First-principles data

bare Mo(110), reaction GaMe3 → GaMe2* + Me* (GaMe3 = trimethylgallium) at a full inhibitor layer of (dimethylamino)trimethylsilane (bound by SiMe3(NMe2) → SiC5H14N* + ½ H2; 2.0 per nm²), 1.54 nm² cell / optB88-vdW//r2SCAN+rVV10 (remark: not checked against measurements; the inhibitors move aside, over an unknown barrier; the top may be a constrained point on the way into the layer) / transition-state energy referenced to the reactants at infinite separation: -0.43 eV